MACE-MPA-0 (machine-learned potential) predicts that rhombohedral FeCo(10-10) (space group R-3m) (3.6 Å thick film) has a surface energy per unit area of 2.32 J/m2.
PET-OMat-S (machine-learned potential) gives the (111) surface of L12 TiCo3 (space group Pm-3m) (4.1 Å film) a surface energy per unit area of 2.18 J/m2.
revPBE gives rh-In<sub>2</sub>O<sub>3</sub>(0001) (9.8 Å thick film) (remark: doubtful: it includes the strain energy of another functional's geometry) a surface energy per unit area of 0.97 J/m2.
r2SCAN+D3(BJ) gives tetragonal HfO<sub>2</sub>(100) (8.9 Å thick film) a surface energy per unit area of 1.95 J/m2.
PBE gives orthorhombic TiTaO<sub>4</sub>(010) (space group Cmmm) (6.8 Å thick film) a surface energy per unit area of 0.39 J/m2.
WC predicts that monoclinic Ga<sub>4</sub>Ni<sub>3</sub>(110) (space group C2/m) (10.9 Å thick film) (remark: doubtful: it includes the strain energy of another functional's geometry) has a surface energy per unit area of 1.35 J/m2.
PET-MAD-S 1.6 (machine-learned potential) predicts that tetragonal In<sub>4</sub>Ba(100) (space group I4/mmm) (7.4 Å thick film) has a surface energy per unit area of 0.59 J/m2.
rVV10 gives cubic CdF<sub>2</sub>(111) (9.3 Å thick film) (remark: doubtful: it includes the strain energy of another functional's geometry) a surface energy per unit area of 0.51 J/m2.